iron tungsten nitride (FeWN2) (space group #187); DFT (r2SCAN); density ρ 11.32 g/cm3; energy above the lowest-energy combination of other phases -33 meV atom⁻¹; E_coh per atom 5.98 eV atom⁻¹; Fermi-level density of states 0.09 per eV per atom
ruthenium palladium silicide (RuPd7Si4) (space group #215); DFT (r2SCAN); density ρ 8.75 g/cm3; energy above the lowest-energy combination of other phases 11 meV atom⁻¹; E_coh per atom 5.12 eV atom⁻¹; Fermi-level density of states 0.22 per eV per atom
KNaTlAlF6 (space group #216); DFT (r2SCAN); density ρ 4.90 g/cm3; energy above the lowest-energy combination of other phases 3 meV atom⁻¹; E_coh per atom 4.51 eV atom⁻¹
VO2F·H2O (space group #1); r2SCAN+D4; density ρ 2.77 g/cm3; energy above the lowest-energy combination of other phases 12 meV atom⁻¹
Ta2WSn (space group P4/nmm); DFT (r2SCAN); density ρ 14.78 g/cm3; E_coh per atom 6.72 eV atom⁻¹; Fermi-level density of states 0.667 per eV per atom
HfSe (space group I41md); r2SCAN+rVV10; density ρ 11.16 g/cm3; E_coh per atom 6.04 eV atom⁻¹; Fermi-level density of states 0.012 per eV per atom
Zr8C5O4 (space group #11); DFT (r2SCAN); density ρ 6.61 g/cm3; energy above the lowest-energy combination of other phases 60 meV atom⁻¹; E_coh per atom 7.49 eV atom⁻¹; Fermi-level density of states 0.23 per eV per atom
tantalum ruthenium phosphide (Ta3Ru2P2) (space group #123); DFT (r2SCAN); density ρ 12.02 g/cm3; energy above the lowest-energy combination of other phases 327 meV atom⁻¹; E_coh per atom 6.60 eV atom⁻¹; Fermi-level density of states 0.58 per eV per atom
Ba5Ru2O9I2 (space group P63/mmc); DFT (r2SCAN); density ρ 5.28 g/cm3; energy above the lowest-energy combination of other phases -39 meV atom⁻¹; E_coh per atom 5.11 eV atom⁻¹
magnesium zirconium oxide (MgZr4O9) (space group #12); DFT (r2SCAN); density ρ 5.36 g/cm3; energy above the lowest-energy combination of other phases 64 meV atom⁻¹; E_coh per atom 7.14 eV atom⁻¹
mercury tungsten sulfide (HgW2S4) (space group #164); DFT (r2SCAN); density ρ 8.16 g/cm3; energy above the lowest-energy combination of other phases 14 meV atom⁻¹; E_coh per atom 4.79 eV atom⁻¹
actinium telluride (AcTe3) (space group #63); r2SCAN+D4; density ρ 7.37 g/cm3; energy above the lowest-energy combination of other phases 16 meV atom⁻¹; Fermi-level density of states 0.20 per eV per atom
intermetallic Ni8Ir18Au (space group #71); DFT (r2SCAN); density ρ 19.09 g/cm3; energy above the lowest-energy combination of other phases 64 meV atom⁻¹; E_coh per atom 6.20 eV atom⁻¹; Fermi-level density of states 1.06 per eV per atom
MgCd7Zn24Te31S (space group #160); HSEsol; density ρ 5.69 g/cm3; energy above the lowest-energy combination of other phases 21 meV atom⁻¹
FeSbO3 (space group #14); r2SCAN+U; density ρ 4.85 g/cm3; energy above the lowest-energy combination of other phases 65 meV atom⁻¹
Y2Be2SiO7 (space group #4); DFT (r2SCAN); density ρ 4.39 g/cm3; energy above the lowest-energy combination of other phases 35 meV atom⁻¹; E_coh per atom 6.78 eV atom⁻¹ [expt.: Y2Be2SiO7 (P-421m): density = 4280 kg/m³]
Zr8C3Se6 (space group #11); DFT (r2SCAN); density ρ 6.53 g/cm3; energy above the lowest-energy combination of other phases 126 meV atom⁻¹; E_coh per atom 6.24 eV atom⁻¹; Fermi-level density of states 0.26 per eV per atom
MnPd15AsS15 (space group P1); DFT (r2SCAN); density ρ 6.51 g/cm3; energy above the lowest-energy combination of other phases 40 meV atom⁻¹; E_coh per atom 3.96 eV atom⁻¹
cesium hafnium boride (CsHf3B9) (space group #191); DFT (r2SCAN); density ρ 7.84 g/cm3; E_coh per atom 6.35 eV atom⁻¹; Fermi-level density of states 0.165 per eV per atom
ordered FeSb0.5As1.5 (space group #4); r2SCAN+rVV10; density ρ 7.58 g/cm3; energy above the lowest-energy combination of other phases 52 meV atom⁻¹; E_coh per atom 3.72 eV atom⁻¹; Fermi-level density of states 0.09 per eV per atom
A15 W3Si (space group Pm-3n); DFT (r2SCAN); density ρ 16.22 g/cm3; energy above the lowest-energy combination of other phases 64 meV atom⁻¹; E_coh per atom 7.20 eV atom⁻¹; Fermi-level density of states 0.38 per eV per atom [expt.: density = 16.2 g/cm³ (X-ray)]
Cs2Cu2TiGeO6 (space group #8); r2SCAN+rVV10; density ρ 4.30 g/cm3; energy above the lowest-energy combination of other phases 56 meV atom⁻¹; E_coh per atom 4.92 eV atom⁻¹
In3AsSe2 (space group #156); r2SCAN+rVV10; density ρ 5.49 g/cm3; energy above the lowest-energy combination of other phases 30 meV atom⁻¹; E_coh per atom 3.26 eV atom⁻¹
KNaBiCu4O8 (space group #7); DFT (r2SCAN); density ρ 5.36 g/cm3; E_coh per atom 3.84 eV atom⁻¹; Fermi-level density of states 0.121 per eV per atom
Rb2LuHfO3N (space group #62); r2SCAN+rVV10; density ρ 7.77 g/cm3; energy above the lowest-energy combination of other phases 31 meV atom⁻¹; E_coh per atom 5.85 eV atom⁻¹
Sr7CrTa4V4O24 (space group #111); r2SCAN+U; density ρ 6.68 g/cm3
CaZnOS (space group #186); DFT (r2SCAN); density ρ 3.70 g/cm3; energy above the lowest-energy combination of other phases 8 meV atom⁻¹; E_coh per atom 4.42 eV atom⁻¹ [expt.: density = 3.66 g/cm³ (hexagonal, calculated from lattice parameters)]
La2UO6 (space group C2/m); DFT (r2SCAN); density ρ 7.93 g/cm3; energy above the lowest-energy combination of other phases -52 meV atom⁻¹; E_coh per atom 7.05 eV atom⁻¹
Zn3Se2S (space group #36); r2SCAN+rVV10; density ρ 5.00 g/cm3; energy above the lowest-energy combination of other phases 8 meV atom⁻¹; E_coh per atom 3.12 eV atom⁻¹
Ni(BF4)F (space group #85); r2SCAN+U+rVV10; density ρ 3.69 g/cm3; energy above the lowest-energy combination of other phases -16 meV atom⁻¹
zirconium cadmium nitride (Zr36Cd18N19) (space group #156); DFT-PBEsol; density ρ 7.50 g/cm3; energy above the lowest-energy combination of other phases 40 meV atom⁻¹; Fermi-level density of states 0.44 per eV per atom
calcium zirconium niobium nitride (CaZr20Nb6N27) (space group #12); DFT (r2SCAN); density ρ 7.31 g/cm3; energy above the lowest-energy combination of other phases 48 meV atom⁻¹; E_coh per atom 7.01 eV atom⁻¹; Fermi-level density of states 0.29 per eV per atom